First-principles data

At the DFT-r2SCAN level, Ag2CuF6Rh (No. 14) shows a shear modulus of elasticity of 11.9 GPa, a Young modulus of 34.1 GPa, a ν of 0.44, a density of 6.42 g/cm^3, a bulk modulus −V(∂P/∂V) of 89.9 GPa and a universal anisotropy index (5G_V/GR + KV/KR − 6) of 0.16.
According to r2SCAN+rVV10 shifted to the HSE06 gap, GaIBr (P1) has a direct absorption onset at α = 1 μm⁻¹ of 2.93 eV, a calculated offset of the absorption onset above the band gap of 0.12 eV, a direct absorption onset at α = 10 μm⁻¹ of 3.43 eV, an absorption coefficient at 589 nm from direct transitions of 0.00 per μm and an ideal solar conversion efficiency of a 0.5 micron thick PV cell without phonon-assisted absorption of 5.2 %.
According to r2SCAN+rVV10, IrLa5Se4 (No. 139) has a volume-normalised absorption cross-section of a small spherical particle in water over 400–700 nm of 16 μm²/μm³ and a volume-normalised absorption cross-section of a small spherical particle in water over 700–1350 nm of 18 μm²/μm³.
According to DFT-r2SCAN, P5ScZr4 (No. 139) has a formation energy of -1.56 eV per atom.
According to DFT-r2SCAN, Cs2RbGaF6 (Fm-3m) has a Ga 4p PDOS per atom integrated over occupied states of 0.6, a Ga 4p-band center vs. VBM (occupied states) of -2.35 eV, a F 2p PDOS per atom integrated over occupied states of 5.7 and a F 2p-band center vs. VBM (occupied states) of -0.82 eV.
According to DFT-r2SCAN, CuF11Hf2 (No. 15) has a shortest Cu–F bond length of 1.87 Å and a shortest Hf–F bond length of 1.89 Å.
According to r2SCAN+rVV10, Ag2Br7Cs3 (No. 139) has an average Bader charge of Cs of 0.85 e, an average Bader charge of Ag of 0.65 e and an average Bader charge of Br of -0.55 e.
According to DFT-r2SCAN, CoFeHf4 (No. 97) has a density of states at the Fermi energy including spin-orbit interaction of 0.75 per eV per atom and a cohesive energy per atom with spin-orbit coupling (SOC) of 5.68 eV per atom.